Computed values

1. an O vacancy with added H near the interface of HfO2/SiO2 on Si(001) (model 2), 0.0 Å into the Si from interface 1, the upper (001) face of Si against SiO2: HSE06 (remark: one site in one model; not checked against measurements) energy gained on binding H from an interstitial site 6.5 Å deep in the Si (positive if bound), with EF at the Si valence-band maximum 0.89 eV, energy gained on trapping H from an interstitial site 6.5 Å deep in the Si with EF at Si midgap 0.89 eV, binding energy Eb vs. H_i located 6.5 Å into the Si (EF at the Si CBM, positive = bound) 0.68 eV